Calculated properties

BaFe2(PO4)2 [C2] / DFT (r2SCAN) / formation energy from the elements: -2.37 eV per atom
Rb6La2I7Br5 [P1] / r2SCAN+rVV10 / V/N: 41.3 Å3/atom